Computed values

Compound & Case & Theory & Remark & Final-state W–O bond length (new bond) [Å] & Final-state F–Cu bond length (new bond) [Å] \\
\hline
bare Cu2O(111) & reaction WF6 → WF5* + F* (dissociative adsorption), in-plane supercell area of 1.24 nm² & r2SCAN+rVV10 & other bonds change too & 1.84 & 1.79 \\